Simulation summary

Compound & Functional & Remark & Hole barrier [eV] \\
\hline
amorphous Si0.7Al0.3O1.85 on GaN & r2SCAN with hybrid band edges & a learned potential made the glass & 1.79 \\
PtSr on amorphous ZrO2 & r2SCAN with HSE06 band edges & a learned potential made the glass; doubtful & 4.33 \\
chromium on top of amorphous hafnium oxide & r2SCAN with HSE06 band edges & a learned potential made the glass; doubtful & 3.99 \\
Au3Sn on amorphous Al2O3 & r2SCAN with HSE06 band edges & a learned potential made the glass; doubtful & 3.82 \\
hafnium on top of amorphous alumina & r2SCAN with HSE06 band edges & a learned potential made the glass; doubtful & 4.83 \\
Ni$_{3}$Ru on top of amorphous alumina & r2SCAN with HSE06 band edges & a learned potential made the glass; doubtful & 3.87 \\
NbZr on top of amorphous silica & r2SCAN with HSE06 band edges & a learned potential made the glass; doubtful & 5.43 \\
amorphous MgSiO3 on 4H-SiC & r2SCAN with hybrid band edges & a learned potential made the glass & 2.81 \\
CoPd on top of amorphous hafnium oxide & r2SCAN with HSE06 band edges & a learned potential made the glass; doubtful & 3.19 \\
AgTi on amorphous ZrO2 & r2SCAN with HSE06 band edges & a learned potential made the glass; doubtful & 4.08 \\
Cr on amorphous Al2O3 & r2SCAN with HSE06 band edges & a learned potential made the glass; doubtful & 4.18 \\
ReZr on top of amorphous hafnium oxide & r2SCAN with HSE06 band edges & a learned potential made the glass; doubtful & 4.32 \\